First-principles data

According to r2SCAN+rVV10, AlN (wurtzite), O content 6.25% of anion sites, compensating cation vacancies 2.08% of cation sites ((0001) film at 0% biaxial strain, Al47N45O3 cell) has a Bader charge of Al (average) of 2.50 e, a Bader charge of N (average) of -2.50 e and a Bader charge of O (average) of -1.75 e. According to r2SCAN+rVV10, wurtzite AlN alloyed with Sc at 41.7% of the cation sites ((0001) film at -3% biaxial strain, one quasi-random Al28Sc20N48 cell) has a Bader charge of Al (average) of 2.49 e, a Bader charge of Sc (average) of 1.86 e and a Bader charge of N (average) of -2.23 e. According to r2SCAN+rVV10, layered hexagonal (held flat) AlN with B on 16.7% of the cation sites, with the dopants filling whole columns along c (stress-free, Al40B8N48 cell) has a Bader charge of Al (average) of 2.52 e, a Bader charge of B (average) of 2.20 e and a Bader charge of N (average) of -2.47 e. According to r2SCAN+rVV10, Al,Ta-codoped polar orthorhombic Hf0.5Zr0.5O2 (Pca2₁) with 3.12% Al and 3.12% Ta on the cation sites (stress-free, one quasi-random Hf15Zr15AlTaO64 cell) has a Bader charge of Al (average) of 2.60 e, a Bader charge of Hf (average) of 2.73 e, a Bader charge of Zr (average) of 2.69 e, a Bader charge of Ta (average) of 3.04 e and a Bader charge of O (average) of -1.36 e. According to r2SCAN+rVV10, AlN with dual cation substitution by Zn (12.5%) and Si (12.5%) in the layered-hexagonal (h-BN-type) phase, layers held planar (stress-free, one quasi-random Al36Zn6Si6N48 cell) has a Bader charge of Al (average) of 2.53 e, a Bader charge of Si (average) of 3.16 e, a Bader charge of Zn (average) of 1.16 e and a Bader charge of N (average) of -2.43 e. At the r2SCAN+rVV10 level, rock salt Al0.75Sc0.25N with Zn on 4.17% of the cation sites and O on 4.17% of the anion sites (stress-free, one quasi-random Al34Sc12Zn2N46O2 cell) shows a Bader charge of Al (average) of 2.53 e, a Bader charge of Sc (average) of 1.90 e, a Bader charge of Zn (average) of 1.19 e, a Bader charge of N (average) of -2.34 e and a Bader charge of O (average) of -1.65 e. At the r2SCAN+rVV10 level, zinc blende Al0.67Sc0.33N doped with 8.33% In on the cation sites (stress-free, one quasi-random Al28Sc16In4N48 cell) shows a Bader charge of Al (average) of 2.48 e, a Bader charge of Sc (average) of 1.87 e, a Bader charge of In (average) of 1.48 e and a Bader charge of N (average) of -2.19 e. According to r2SCAN+rVV10, layered hexagonal (held flat) Al0.75Sc0.25N with La on 8.33% of the cation sites (clamped to the wurtzite phase's (0001) plane at +2% biaxial strain, one quasi-random Al32Sc12La4N48 cell) has a Bader charge of Al (average) of 2.50 e, a Bader charge of La (average) of 1.75 e, a Bader charge of Sc (average) of 1.87 e and a Bader charge of N (average) of -2.28 e. According to r2SCAN+rVV10, wurtzite AlN with Sc on 33.3% of the cation sites ((0001) film at -1% biaxial strain, one quasi-random Al32Sc16N48 cell) has a Bader charge of Al (average) of 2.50 e, a Bader charge of Sc (average) of 1.88 e and a Bader charge of N (average) of -2.29 e. According to r2SCAN+rVV10, cation-deficient wurtzite Al0.75Sc0.25N with 2.08% of cation sites vacant to compensate Si on 6.25% of cation sites ((0001) film at -2% biaxial strain, one quasi-random Al32Sc12Si3N48 cell) has a Bader charge of Al (average) of 2.50 e, a Bader charge of Sc (average) of 1.88 e, a Bader charge of Si (average) of 3.14 e and a Bader charge of N (average) of -2.33 e. At the r2SCAN+rVV10 level, wurtzite AlN alloyed with Er at 50% of the cation sites (stress-free, one quasi-random Al24Er24N48 cell) shows a Bader charge of Al (average) of 2.48 e, a Bader charge of Er (average) of 1.89 e and a Bader charge of N (average) of -2.19 e. According to r2SCAN+rVV10, halite-type AlN with gadolinium replacing 25% of the host cations (stress-free, one quasi-random Al36Gd12N48 cell) has a Bader charge of Al (average) of 2.50 e, a Bader charge of Gd (average) of 1.89 e and a Bader charge of N (average) of -2.35 e. According to r2SCAN+rVV10, tetragonal (P42/nmc) HfO2 with Al on 6.25% of the cation sites and compensating vacancies on 1.56% of the O sites (clamped to the polar phase's (111) plane at 0% biaxial strain, in its own lowest orientation, one quasi-random Hf30Al2O63 cell) (remark: the tetragonal cell is distorted, and is tetragonal only on average) has a Bader charge of Al (average) of 2.58 e, a Bader charge of Hf (average) of 2.73 e and a Bader charge of O (average) of -1.38 e. At the r2SCAN+rVV10 level, Al,Sc-codoped polar orthorhombic (Pca2_1) HfO2 with Al on 6.25% and Sc on 6.25% of the cation sites and compensating vacancies on 3.12% of the O sites (stress-free, one quasi-random Hf28Al2Sc2O62 cell) shows a Bader charge of Al (average) of 2.59 e, a Bader charge of Hf (average) of 2.72 e, a Bader charge of Sc (average) of 2.13 e and a Bader charge of O (average) of -1.38 e. At the r2SCAN+rVV10 level, layered hexagonal Al0.83Sc0.17N doped with 8.33 cat% Y, held flat (stress-free, one quasi-random Al36Sc8Y4N48 cell) shows a Bader charge of Al (average) of 2.51 e, a Bader charge of Y (average) of 1.94 e, a Bader charge of Sc (average) of 1.88 e and a Bader charge of N (average) of -2.36 e. According to r2SCAN+rVV10, wurtzite AlN alloyed with Sc at 8.33% of the cation sites ((0001) film at +2% biaxial strain, one quasi-random Al44Sc4N48 cell) has a Bader charge of Al (average) of 2.50 e, a Bader charge of Sc (average) of 1.90 e and a Bader charge of N (average) of -2.45 e.